DFT-PBE run on SrSn₂Sb₂ (#164), in the SrZn₂Sb₂ lattice finished: density of states N(E) averaged over approximately EF ± 0.2 eV = 0.397 states/eV per atom
DFT (r2SCAN) run on CoPdCu (#164) finished: density of states N(E) averaged over approximately EF ± 0.2 eV = 0.768 states/eV per atom, spin polarisation in the vicinity of the Fermi level = -60.39 %, maximum spin magnetic moment on a single atom = 2.019 μB
DFT-PBE run on LiNd₂AgAs₄ (#115) (remark: doubtful) finished: density of states N(E) averaged over approximately EF ± 0.2 eV = 0.618 states/eV per atom, spin polarisation in the vicinity of the Fermi level = 64.22 %
GFN1-xTB (tight binding) run on ordered Zr₀.₅Ti₀.₅Se₂ (#119) finished: density of states N(E) averaged over approximately EF ± 0.2 eV = 0.533 states/eV per atom